Computed values

[DD-RSH-CAM] GaSb, Ir on the Ga site (remark: a charge may not be stable): highest stable charge = 1 e, lowest stable charge = -2 e
[r2SCAN molecular dynamics] initially bare Si(100), with buckled dimers (p(2×2)), then modified (added F: 16.9 per nm²), recoil ejection of F from the surface, kick along the outward normal to the F atom, which has 1 F-Si bond to the surface and is outermost, 1.18 nm² cell at 0 K (remark: this method missed its lab check on differences between elements' cohesive energies; may be off, as the trajectory didn't conserve energy well; from the kinematics of one elastic head-on hit from behind, so not a sputtering threshold): minimum He ion energy to give the threshold recoil = 7.51 eV, minimum Ne ion energy to give the threshold recoil = 4.32 eV, minimum Ar ion energy to give the threshold recoil = 4.94 eV, minimum Kr ion energy to give the threshold recoil = 7.16 eV, minimum Xe ion energy to give the threshold recoil = 9.77 eV, minimum electron energy to give the threshold recoil = 36.1 keV
[PBEsol] wurtzite-structure GaN with 16.7% of its cation sites occupied by In, +2% biaxially strained (0001) film, disorder represented by a single Ga₄₀In₈N₄₈ SQS, concerted polarization flip through the flat-layered hexagonal structure (remark: not checked against measurements): switching barrier = 438.1 meV per formula unit, energy of the reversed state relative to the start, with the dopants left in place = 0.0 meV per formula unit, spontaneous polarization (half the charge switched along c) = 121.1 μC/cm²
[harmonic transition-state theory on rev-vdW-DF2] surface reaction BH₃(ads) + F(ads) → BH₂(ads) + HF(ads) on Rh(111) bearing 11.9 preadsorbed F per nm², 1.01 nm² surface supercell (remark: this method missed its lab check on clean surfaces' barriers; an adsorbed state may be short-lived; only an estimate, as no saddle converged): log10 of the backward rate constant in s⁻¹ (300 °C, per site at unit coverages) = -8.5
[RPBE] monoclinic CoGe (remark: not checked against measurements): electron-phonon coupling constant λ = 0.279, transport electron-phonon coupling constant λ_tr (xx, along a) = 0.281, transport electron-phonon coupling constant λ_tr (yy, along b) = 0.244, transport electron-phonon coupling constant λ_tr (zz) = 0.336, logarithmic average phonon energy ω_log = 16.7 meV
[HSE06 on r2SCAN+rVV10 geometries] Hf₀.₅Zr₀.₅O₂:La (Pca2₁, 12.5% cation-site substitution, 3.12% of O sites vacant for charge balance), uniform cation-plane-crossing switching path through Pbcm (oxygen crosses), (001) film, ε_biax = +2%, one quasirandom Hf₁₄Zr₁₄La₄O₆₂ cell (remark: the polar phase is strongly distorted; includes an atom's hop to another site): calculated band gap (at the transition state) = 4.64 eV
[r²SCAN] amorphous oxide of In and Zn in the atomic ratio 2:1, In atom (bonded to 5 O; 3.56 Å from the defect) at an O vacancy (charge 0; the missing O was bonded to 3 In; nearest metals In at 1.7 Å, In at 2.1 Å, In at 3.4 Å, In at 3.6 Å and In at 3.8 Å) (remark: not checked against measurements; a learned potential made the glass; it may ionize in a larger cell; with the core hole its sign may differ): initial-state In 1s binding-energy shift (relative to its element's mean in the defect-free film) = -0.32 eV, initial-state In 1s binding-energy shift (relative to the same atom without the defect) = -0.06 eV
[r2SCAN+rVV10 on rev-vdW-DF2 geometries] uncoated θ-TaN(0001) whose outermost layer is Ta, ordered monolayer of the carboxylic acid C11H5F17O2 (R-COOH → RCOO* + ½ H2, R = 1H,1H,2H,2H-perfluorodecyl), molecular coverage 2.69 nm⁻², 1 per periodic cell (remark: this kind of calculation missed its lab check; such changes were mostly too negative; a carboxylate has bent over, and binds through its carbon too): change in work function on coating = -1.24 eV
[r²SCAN] amorphous oxide of Ga and Zn in the atomic ratio 1:2, O atom (bonded to 1 Ga and 3 Zn; 2.53 Å from the defect) at interstitial H (charge -1; as H on metal; nearest metals Zn at 1.7 Å, Ga at 1.7 Å, Zn at 2.7 Å, Zn at 3.0 Å and Zn at 3.1 Å) (remark: not checked against measurements; a learned potential made the glass; usually not the lowest form at this charge; without the cell's charged background, about 0.2 eV higher per unit of positive charge; with the core hole its sign may differ): initial-state O 1s binding-energy shift (relative to its element's mean in the defect-free film) = -0.01 eV, initial-state O 1s binding-energy shift (relative to the same atom without the defect) = 0.33 eV
[r2SCAN ΔSCF on r2SCAN+rVV10 geometries] hydroxylated wurtzite ZnO(10-10), with 3.0 terminal OH, 3.0 bridging OH and 3.0 H₂O per nm² of surface, surface Zn atom (bonded to 4 O, and to 2 O of the adsorbate; 1.2 Å below the adsorbate-free surface's top heavy atom) beside reacted acetylacetone (enol) (split into C5H7O2 (on Zn) and H (on O)), adsorbed at an areal density of 0.75/nm² (remark: its calibration, in a metal, may not carry over; other products may be lower): core-level Zn 2p3/2 binding energy (from the vacuum level of the adsorbate-free surface, calibrated to one measured line) = 1025.79 eV
[PBEsol on r2SCAN geometries] cubic NbC (Fm-3m), interstitial Ta diffusion (remark: not checked against measurements; the ideal crystal is unstable in this method): migration barrier (in all three dimensions) = 0.71 eV, solution energy at the highest saddle (against bulk Ta) = 10.94 eV, energy of the true interstitial above the lowest form, where it takes a host atom's site = 0.50 eV, migration barrier as a true interstitial, never resting on a host atom's site = 0.21 eV
[r2SCAN+rVV10] monoclinic (P21/c) HfO2 with Ba on 3.12% of the cation sites and Ta on 6.25% of the cation sites, stress-free, one quasi-random Hf29Ta2BaO64 cell (remark: not checked against measurements): Hill bulk modulus = 178 GPa, Hill shear modulus = 99 GPa